DFT results

compound	functional	remark	per-path rate constant for hopping in the lowest-barrier direction at 25 °C [s⁻¹]	per-path rate constant for hopping in the lowest-barrier direction at 100 °C [s⁻¹]	per-path rate constant for hopping in the lowest-barrier direction at 250 °C [s⁻¹]	per-path rate constant for hopping in the lowest-barrier direction at 400 °C [s⁻¹]
a single Mn adatom on Ru(0001) under 3% of biaxial tension	transition-state theory on r2SCAN+rVV10	not checked against measurements; the program warned about an electronic state	7.3e+08	3.7e+09	2.4e+10	6.8e+10
lone Cr ad-atom on Au(111)	transition-state theory on PBEsol with r2SCAN+rVV10's prefactor	the same calculation in r2SCAN+rVV10 missed its lab check on barriers; only a scale, as the barrier is under 3 kT	1.1e+11	2e+11	4e+11	5.8e+11
single Pt adatom on clean RuAl(110)	transition-state theory on rev-vdW-DF2	the same calculation in r2SCAN+rVV10 missed its lab check on barriers	1800	120000	1.4e+07	1.9e+08